TaScCd2O6 (space group P2_1/c) by HSE -> calculated smallest valence-to-conduction band separation at the same k-point 4.23 eV, calculated SOC-corrected band gap 4.22 eV, calculated lowest direct energy gap with spin–orbit effects 4.22 eV
K2PtCl6-type thallium zirconium chloride by r²SCAN+rVV10 -> energy offset between the first and second valence bands 0.00 eV
LaAu2GaGe (space group P4/nmm) by r²SCAN -> volume 21 Å³/atom
Au2CdI4 (space group I-4) by r²SCAN+rVV10 shifted to the HSE06 gap -> static refractive index n(0) 2.38, electronic part of the relative permittivity (εel) 5.68, n(589 nm) 2.67, birefringence in the long-wavelength limit 0.010, 589 nm birefringence 0.029, direct-transition absorption onset at α = 1 × 10⁴ cm⁻¹ 1.97 eV